DFT results

B4 MgS
functional: RPA@r2SCAN
E − EZB: -7.57 meV per atom